Crystal & Case & Theory & Remark & ⁷¹Ga quadrupolar coupling constant C_Q [MHz] \\
\hline
amorphous Ga-Zn oxide (Ga:Zn = 5:1) & Ga atom (bonded to 4 O; 2.46 Å from the defect) at interstitial H (charge +1; as a hydroxyl; nearest metals Ga at 2.5 Å, Ga at 2.5 Å, Ga at 2.8 Å, Zn at 3.1 Å and Zn at 3.3 Å) & LAK on r2SCAN geometries & such values missed their lab check; a learned potential made the glass & 19.8 \\